DFT results

With PBEsol on HSE06 geometries, we obtain for the (Ta_Hf + Lu_Hf) complex in monoclinic HfO₂ (charge -1, spin 1/2, about C1 symmetry, nucleus: Ta with 7 O at 2.00 to 2.24 Å, part of the defect and with the most spin) a spin-up minus spin-down electron count in the atom's Voronoi cell of 0.549 electrons.

With r²SCAN on HSE06 geometries, we obtain for the Ru_Si defect in 4H-SiC in P6₃mc (4H polytype, charge +1, spin 1/2, on the hexagonal site of Si, about C1 symmetry, nucleus: Si with 4 C at 1.88 to 1.91 Å, 3.1 Å from the atom with the most spin) (remark: sensitive to the k-mesh) a spin-up minus spin-down electron count in the atom's Voronoi cell of 0.020 electrons.